Computed values

The (11-20) face of rhombohedral Zr2Ti2C3N (space group R-3m, rhombohedral) (6.3 Å slab) was studied in r²SCAN, where its theoretical VBM–CBM gap equals 0.00 eV. Ge substituting for P (site 4 of 4) in InGa6P7 (space group P1) (1 in 21) was studied in HSE06, where its theoretical widest gap in the density of states around E_F equals 2.015 eV and its theoretical highest occupied to lowest unoccupied eigenvalue gap equals 0.000 eV. Within HSEsol, a Sb dopant on a Sn site in rhombohedral CoB2SnO6 (space group R-3, rhombohedral) (1 of 4 replaced) is found to have a theoretical highest occupied to lowest unoccupied eigenvalue gap of 1.123 eV, a total spin magnetic moment of the cell of 11 Bohr magnetons and a largest atomic spin magnetic moment of 2.721 Bohr magnetons. rhombohedral VTi3C3N (space group R3m, rhombohedral) was studied in PBEsol, where its enthalpy of formation equals -1.10 eV atom⁻¹. Within PBEsol, a neutral vanadium vacancy in cubic V6IrGa (space group Pm-3, cubic) (32-atom simulation cell, with respect to the elemental phases) is found to have a formation energy of 2.84 eV. Within PBEsol, the (10-10) face of trigonal KRhTe2 (space group P-3m1, trigonal) (10.6 Å slab) is found to have a vacuum work function of 4.00 eV. SrCO3 (space group P21/m) was studied in r²SCAN, where its hole effective mass (harmonic mean over directions) equals 2.022 m_0. Within r²SCAN+SOC, a Nb dopant on a Ta site (next to 5 Ru and 3 Ta) in trigonal Ta2Ru (space group P-3m1, trigonal) (1 of 24 replaced) (remark: doubtful: it includes the strain energy of another functional's geometry) is found to have an energy of substitution of 0.19 eV. A neutral Se vacancy (site 1 of 4) in Mg2PbSnSe4 (space group Pmm2) (32-atom cell) was studied in PBEsol, where its theoretical widest gap in the density of states around E_F equals 0.322 eV and its theoretical highest occupied to lowest unoccupied eigenvalue gap equals 0.322 eV. Within HSE06, a slab cut parallel to the (11-20) plane of MgLa2HfO6 (ca. 11 Å thick, outermost oxygen exchanged for selenium) is found to have a theoretical VBM–CBM gap of 3.76 eV. The (110) face of tetragonal Ti5Ru4Cu (space group P4/m, tetragonal) (14.4 Å slab) was studied in HSE06 (remark: doubtful: it includes the strain energy of another functional's geometry), where its surface energy γ equals 3.01 J/m2. The (110) surface of NbWMo2 (space group F-43m) (4.5 Å film) was studied in HISS, where its theoretical VBM–CBM gap equals 0.00 eV. The (001) face of orthorhombic Ni4ZnO5 (space group Immm, orthorhombic) (21.9 Å slab) was studied in r²SCAN (remark: not the ground state), where its average nearest-neighbor distance equals 2.064 Å, its distance between the top and bottom atomic planes of the slab equals 20.65 Å and its minimum interatomic distance equals 1.990 Å. Within PBEsol, a N dopant on an O site (4-fold site) in bilayer nickelate La3Ni2O6 (1 of 18 replaced) is found to have an electronic density of states near the Fermi level (within about 0.4 eV) of 0.639 states/eV per atom, a spin polarization around the Fermi energy of -28.02 %, a total spin magnetic moment of the cell of 2.929 Bohr magnetons and a largest atomic spin magnetic moment of 0.394 Bohr magnetons. The (010) face of orthorhombic ZrTaC2 (space group Pmmn, orthorhombic) (9.1 Å slab) was studied in r²SCAN+rVV10, where its vacuum work function equals 3.53 eV. A neutral B interstitial in tetragonal MgPd2Cu (space group P4/mmm, tetragonal) (32-atom host supercell) was studied in WC, where its electronic density of states near the Fermi level (within about 0.4 eV) equals 0.263 states/eV per atom. The (110) surface of RuFe2Al3 (space group P4/mmm) (6.2 Å film) was studied in r²SCAN, where its theoretical VBM–CBM gap equals 0.00 eV. Within PBEsol+SOC, Zr2Si (space group I4/mcm) is found to have an electronic density of states near the Fermi level (within about 0.4 eV) of 0.618 states/eV per atom. The (100) face of tetragonal LaScP (space group I4/mmm, tetragonal) (8.3 Å slab) was studied in PBEsol, where its vacuum work function equals 2.97 eV. Ti substituting for Nb in NbRh2Pt (space group P4/mmm) (1 in 8) was studied in HSE06, where its energy of substitution equals -0.81 eV. Within PBEsol+SOC, a Ga dopant on a Ni site in monoclinic NiC2N2S2 (space group C2/m, monoclinic) (1 of 4 replaced) is found to have a total spin magnetic moment of the cell of 4.994 Bohr magnetons, a largest atomic spin magnetic moment of 1.168 Bohr magnetons and a largest single-atom μ_orb (magnitude) of 0.105 Bohr magnetons. A neutral Mg-on-Zn antisite (site 2 of 7) in MgZn7S7Te (space group P1) (32-atom cell, from the pure elements) was studied in r²SCAN+SOC (remark: doubtful: it includes the strain energy of another functional's geometry), where its formation energy equals -1.22 eV. A neutral Al-on-Ni antisite (site 1 of 2) in Ni2CuAl3 (space group P21/m) (24-atom cell) was studied in PBEsol, where its electronic density of states near the Fermi level (within about 0.4 eV) equals 0.251 states/eV per atom. A (010) film of Ag5Sn (about 9 Å thick ({110} on the underlying cubic axes), with In for the outermost Ag) was studied in HSE06 (remark: doubtful), where its electronic density of states near the Fermi level (within about 0.2 eV) equals 0.265 states/eV per atom. Within r²SCAN, Pb substituting for Al (site 1 of 3) in Mg5Al9 (space group R-3m) (1 in 36) is found to have an electronic density of states near the Fermi level (within about 0.4 eV) of 0.388 states/eV per atom. Within r²SCAN, the (100) face of monoclinic CdHg2Zn2Te5 (space group C2, monoclinic) (10.0 Å slab) is found to have a CBM depth below vacuum of 3.99 eV. Within rMGGAC, the (110) face of half-Heusler MgPdSb (19.9 Å slab) is found to have an electronic density of states near the Fermi level (within about 0.2 eV) of 0.406 states/eV per atom. The (10-11) face of rhombohedral Li4BaBi2 (space group R-3m, rhombohedral) (12.4 Å slab) was studied in SCAN+rVV10, where its theoretical VBM–CBM gap equals 0.96 eV. The (001) face of α-FeSi2 (15.3 Å slab) was studied in PET-MAD-S 1.6 (machine-learned potential), where its surface energy γ equals 1.93 J/m2. Within r²SCAN, a neutral Sn vacancy (site 3 of 4) in monoclinic Sr3Cu2Sn7 (space group P2/m, monoclinic) (24-atom host supercell) is found to have an electronic density of states near the Fermi level (within about 0.4 eV) of 0.370 states/eV per atom. A Se dopant on a Pb site (site 1 of 2) in orthorhombic Pb3O4 (space group Pbam, orthorhombic) (1 of 12 replaced) was studied in r²SCAN, where its energy of substitution equals 1.45 eV. Within rVV10, Sb substituting for Se (site 4 of 5) in HfSn4Se10 (space group C2/m) (1 in 20) (remark: doubtful: it relaxed to a cell whose proportions differ from the given one's by over 8%) is found to have an energy of substitution of 0.94 eV.